Calculated properties

When Cs2O2 (space group Immm) is calculated with r²SCAN+rVV10, the net magnetic moment is 0.00 μB per atom.

We ran PBEsol on Be3SrP3 (space group Pm-3n) and found that its density is 3.06 g/cm³ and its states at Fermi level is 0.14 per eV per atom.

We ran r²SCAN on NbO4Cl (space group Cm) and found that its electronic permittivity is 4.06.

When Heusler PbPd2Y is calculated with r²SCAN, the net magnetic moment is 0.00 μB per atom.

We ran PBEsol on PtTe (space group R-3m) and found that its phonon-limited resistivity at 300 K along the best direction is 10.48 μΩ cm, its ratio of the highest to the lowest resistivity by direction is 1.91, its phonon-limited resistivity at 77 K by Ziman's formula is 2.53 μΩ cm, its rise of the phonon-limited resistivity with temperature at 300 K is 0.346 % per K, its Drude lifetime of the electrons at 300 K is 9.8 fs and its plasma energy in PBEsol is 6.34 eV.

We ran r²SCAN on MgCs4I6 (space group R-3c) and found that its density is 3.96 g/cm³, its energy above competing phases is 14 meV/atom and its cohesive energy is 2.73 eV/atom.

When ThIn2O4 (space group P4/mmm) is calculated with r²SCAN, the calculated least direct gap is 1.77 eV and the calculated band gap with spin-orbit coupling is 1.69 eV.

We ran HSE06 on KH2SI (space group Pmma) and found that its calculated band gap is 4.96 eV.

When TiCuH (space group P4/mmm) is calculated with r²SCAN, the formation energy is -0.21 eV per atom.

We ran HSE06+D3 on GaCuCl4 (space group P-42c) and found that its calculated least direct gap is 3.91 eV, its density is 3.19 g/cm³ and its energy above competing phases is -42 meV/atom.

We ran r²SCAN on OsB (space group I4_1md) and found that its density is 16.10 g/cm³, its energy above competing phases is 84 meV/atom, its cohesive energy is 7.33 eV/atom and its states at Fermi level is 0.51 per eV per atom.

When Pd7Be (space group R3) is calculated with r²SCAN (remark: the magnetic order is undecided), the largest atomic moment is 0.21 μB, the magnetisation is 0.10 T, the size of the spin polarisation at Fermi level is 32 % and the lead of parallel spins over the best other order is 1.3 meV per magnetic atom.